First-principles data

| Crystal | System | Theory | Remark | Result |
|---|---|---|---|---|
| Cl diffusion along the Σ5 twist grain boundary on the (001) plane of fcc Cu | - | r2SCAN | this method missed its lab check; may depend on the cell's width | activation energy in the easiest direction minus the bulk value -0.52 eV; Qgb − Qv + E_seg (minimum over directions, E_seg < 0 for segregation) -1.46 eV |
| Si self-diffusion along the Σ9 (221)[1-10] symmetric tilt grain boundary in diamond-cubic Si | charge 0 | DD-PBE0 | not checked against measurements; not relaxed in its magnetic state | activation energy in the easiest direction minus the bulk value -0.93 eV |